1. free-standing (110) slab of monoclinic (P21/c) HfO2 with 12 cation layers, clean surface: r²SCAN+rVV10 (remark: this method missed its lab check) relative change in interlayer spacing from the bulk value for cation layers 1 and 2 (layer 1 at the surface, mean of the two faces) -16.2 %, relative change in interlayer spacing from the bulk value for cation layers 2 and 3 (layer 1 at the surface, mean of the two faces) 7.0 %, relative change in interlayer spacing from the bulk value for cation layers 3 and 4 (layer 1 at the surface, mean of the two faces) -4.2 %, relative change in interlayer spacing from the bulk value for cation layers 4 and 5 (layer 1 at the surface, mean of the two faces) 1.5 %, relative change in interlayer spacing from the bulk value for cation layers 5 and 6 (layer 1 at the surface, mean of the two faces) -1.0 %, relative change in interlayer spacing from the bulk value for cation layers 6 and 7 (layer 1 at the surface, mean of the two faces) 0.6 %
2. t-ZrO2 (101) slab in vacuum (P42/nmc, 2 cation layers), indices based on a 3.6 × 3.6 × 5.2 Å unit cell, bare surfaces: r²SCAN+rVV10 (remark: this method missed its lab check) relative change in interlayer spacing from the bulk value for cation layers 1 and 2 (layer 1 at the surface, mean of the two faces) -3.6 %
3. free-standing (001) slab of monoclinic (P21/c) Hf0.5Zr0.5O2 with 6 cation layers, alternating Hf/Zr layers, coverage of 1 NH3 per 27 Å² surface cell on each side: r²SCAN+rVV10 (remark: not checked against measurements; sensitive to the arrangement of H) relative change in interlayer spacing from the bulk value for cation layers 1 and 2 (layer 1 at the face with the higher vacuum level) 0.5 %, relative change in interlayer spacing from the bulk value for cation layers 2 and 3 (layer 1 at the face with the higher vacuum level) 0.3 %, relative change in interlayer spacing from the bulk value for cation layers 3 and 4 (layer 1 at the face with the higher vacuum level) 0.4 %, relative change in interlayer spacing from the bulk value for cation layers 4 and 5 (layer 1 at the face with the higher vacuum level) 0.3 %, relative change in interlayer spacing from the bulk value for cation layers 5 and 6 (layer 1 at the face with the higher vacuum level) 0.4 %